Computed values

Q: What does transition-state theory on r2SCAN+rVV10 give for the reaction Si-C + HCl → Si-Cl + H-C of one molecule with one Si-C bond in a-SiCN:H with 39 at.% H (modeled as Si36N22C28H54) (scission of one 1.92 Å bond chosen for its low-lying transition state, with 2 N and 2 C around the attacked silicon and 1 H and 3 Si around the leaving carbon, whose other bonds lie 93°, 102° and 146° from it) (remark: not checked against measurements; the glass is a bond-switching model; the highest of 2 saddles; rough, as the saddle's unstable mode wasn't resolved; no tunnelling or back reaction)?
A: The lg A at 25 °C (prefactor A in s⁻¹, incl. ZPVE contribution) is 10.9, the intrinsic rate constant at 400 °C with the molecule in place at the bond (log10 of the value in s⁻¹) is 9.0, the log10 of the reaction rate per bond in s⁻¹ at 400 °C, in equilibrium with the gas at 1 bar is 5.5, the lg A at 400 °C (prefactor A in s⁻¹, incl. ZPVE contribution) is 11.1, the intrinsic rate constant at 900 °C with the molecule in place at the bond (log10 of the value in s⁻¹) is 9.9 and the log10 of the reaction rate per bond in s⁻¹ at 900 °C, in equilibrium with the gas at 1 bar is 5.6.